First-principles data

a-In-Zn-O (cation ratio In:Zn = 2:1), O atom (bonded to 4 In at 2.14 to 2.28 Å), quenched structure 6, no defects
functional: r2SCAN meta-GGA
remark: such values missed their lab check; a learned potential made the glass
¹⁷O QCC (C_Q): -2.66 MHz
ηQ: 0.40